First-principles data

crystal  system  theory  remark  result
isolated slab with 6 metal-atom layers built from bulk ferroelectric Pca21 Hf0.5Zr0.5O2 in the (111) orientation  polar axis c, Hf and Zr in alternate planes, with 1 × (OH⁻ added on the positive face and H⁺ added on the negative face), doped with 2 La for Hf and 1 O vacancy per 45 Å² cell, dopants in the middle layers  PBEsol on r2SCAN+rVV10 geometries  not checked against measurements; the doped film is only metastable  solution energy (taking up hexagonal La2O3 and giving off monoclinic HfO2) 0.218 eV per La
a free-standing (111) film of 6 cation layers cut from monoclinic (P21/c) ZrO2  bare, doped with 1 La for Zr and 1 interstitial H per 49 Å² cell, dopants in the middle layers  r2SCAN+rVV10  not checked against measurements  solution energy (taking up hexagonal La2O3 and H2O and giving off monoclinic ZrO2) 0.665 eV per La; magnitude of the change on doping in the vacuum-level step 0.04 eV